lithium-doped HfO2, monoclinic P21/c polymorph, 6.25% cation-site substitution, 4.69% of O sites vacant as compensation, fully relaxed Hf30Li2O61 supercell, one special quasi-random structure
functional: LDA
orientationally averaged static dielectric constant, clamped cell: 16.4
ε_min^S (static, smallest principal value): 14.2
intermediate principal static dielectric constant at constant strain: 17.1
largest principal static relative permittivity ε^S: 17.9

bare wurtzite ZnO(10-10), recoil ejection of O from the surface, kick 25° from the outward normal at a random open azimuth to the O atom, which has 3 O-Zn bonds to the surface and is outermost, 1.34 nm² cell at 0 K, one trajectory after a recoil of 7.89 eV
functional: r²SCAN molecular dynamics
atomic-sphere magnetic moment of the O at t = 6.59 fs: 0.00 μ_B
atomic-sphere magnetic moment of the O at t = 12.87 fs: 0.00 μ_B
atomic-sphere magnetic moment of the O at t = 20.38 fs: 0.53 μ_B
atomic-sphere magnetic moment of the O at t = 32.36 fs: 1.17 μ_B
atomic-sphere magnetic moment of the O at t = 46.27 fs: 1.30 μ_B
atomic-sphere magnetic moment of the O at t = 64.04 fs: 1.45 μ_B

ditungsten carbide (P-31m, trigonal), substitutional zinc impurity at the carbon site, lowest of the nonequivalent sites, elemental-reference or zero-vacancy-energy bounds for the rich limits, equilibrium with other compounds disregarded
functional: r²SCAN
remark: not checked against measurements
Zn impurity formation energy in the W-rich limit, referenced to bulk Zn: 4.24 eV
Zn impurity formation energy in the C-rich limit, referenced to bulk Zn: 4.32 eV

oxidative attack of H2O2 on the Si–Ge bond of the Si(GeH3)(OH)2–GeH3 cluster model of SiGe in water, 1 M etchant, +6 explicit H2O, multi-step oxidation
functional: ωB97M-V/SMD//B3LYP-D4
remark: this method missed its lab check; ωB97M-V's barriers for Ge and SiGe are far above those from measured etch rates
gas-phase electronic term ΔE‡_gas of the Gibbs energy of activation at 25 °C: 18.0 kJ mol⁻¹
implicit solvation contribution to the free energy barrier at 25 °C: 2.6 kJ mol⁻¹
zero-point correction to the Gibbs free energy barrier at 25 °C: 1.6 kJ mol⁻¹
thermal enthalpy term in the activation free energy at 25 °C: -2.9 kJ mol⁻¹
entropy correction (-TΔS) to the Gibbs activation energy at 25 °C: 62.3 kJ mol⁻¹

otherwise bare GaAs(110), reaction AsH3(g) + Cl* → AsH2* + HCl(g) (exchange with a surface group; the molecule's H atom bonds to the surface group's Cl atom, and the rest of the molecule stays on the surface) at a surface Ga atom, adjacent As-H group, surface supercell of 1.35 nm²
functional: transition-state theory on RPBE//r²SCAN+rVV10
remark: not checked against measurements; the barrier may be largely the molecule's release from another site
log₁₀ of the rate of crossing the barrier from the gas, per free site, in s⁻¹, at p = 1 Torr and T = 400 °C: -5.6
log₁₀ of the rate of crossing the barrier from the gas, per free site, in s⁻¹, at p = 1 Torr and T = 550 °C: -4.1
log₁₀ of the rate of crossing the barrier from the gas, per free site, in s⁻¹, at p = 1 Torr and T = 700 °C: -3.1

reaction NiCp(NO)* → Ni(Cp)* + NO* on Al/Ni-terminated NiAl(110) precovered with 22.4 Ni per nm², 0.94 nm² of surface per periodic cell
functional: rev-vdW-DF2
remark: this method missed its lab check on clean surfaces' barriers; the surface itself rearranges; the layer rearranges into a higher form than its reference, and a lower one may exist; an adsorbed state may be short-lived
reaction barrier measured from the adsorbed reactant: 0.41 eV

H-modified Mo(110) (3.6 H nm⁻² added to the bare surface), recoil ejection of MoH from the surface, kick along the outward normal to the group MoH as a whole with ligands that it shared with its neighbours, which has 10 Mo-Mo and 2 H-Mo bonds to the surface and whose Mo lies 1.07 Å below the highest atom, 0.84 nm² cell at 0 K
functional: r²SCAN
remark: this method missed its lab check on differences between elements' cohesive energies
unrelaxed binding energy of MoH (cost of removal as a neutral unit, all atoms fixed): 8.60 eV

Gd-doped tetragonal (P42/nmc) Hf0.5Zr0.5O2 with Gd on 12.5% of cation sites and compensating vacancies on 3.12% of O sites, epitaxially strained to the (001) plane of the polar phase at -2% biaxial strain, in its own lowest-energy orientation, single Hf14Zr14Gd4O62 SQS
functional: LDA
remark: the same calculation in r2SCAN+rVV10 missed its lab check; the tetragonal cell is distorted, and is tetragonal only on average; nearer to cubic than to tetragonal
relative energy (polar Pca2_1 film = 0): -51.0 meV per formula unit

AlH3(a) → AlH2(a) + H(a) on RuAl(110)-Al/Ru
functional: rev-vdW-DF2
remark: this method missed its lab check; the top lies below the separated reactants or products
reaction barrier measured from the adsorbed reactant: 0.03 eV
transition-state energy relative to the gas-phase reactant: -3.86 eV

indium phosphide, hydrogen–nitrogen complex (H_i–N_P), charge 0, spin 1/2, about C3v symmetry, nucleus: P with 4 In at 2.56 to 2.57 Å, 8.77 Å from the atom with the most spin, mean of 6 alike
functional: DD-PBE0 on HSE06 geometries
remark: the isotropic part lacks core polarization
A_iso(³¹P): 7.53 MHz
³¹P anisotropic hyperfine coupling constant b (A∥ = a + 2b): 0.64 MHz

H3O⁺-assisted hydrolysis of Si(OH)3–CH3 (a cluster mimicking low-k organosilica) at the Si–C bond in water, 6 additional explicit water molecules, 1 M etchant, dissociative pathway
functional: ωB97M-V/C-PCM//B3LYP-D4
remark: this method missed its lab check; the change with temperature is unreliable; probably too high, as the hydronium must stay beside the bond
log10 of the Eyring rate constant per bond (s⁻¹) at 80 °C and 1 M etchant: -14.4
log10 of the Eyring rate constant per bond (s⁻¹) at 160 °C and 1 M etchant: -11.2

MoO2Cl2 + GeH2 → MoO2(GeH2Cl)Cl (insertion, gas phase)
functional: PBE0-D3(BJ)//ωB97X-D3(BJ)
remark: the same calculation in ωB97M-V missed its lab check on transition metals' reaction enthalpies
ΔH of reaction at 298 K: -144.3 kJ mol⁻¹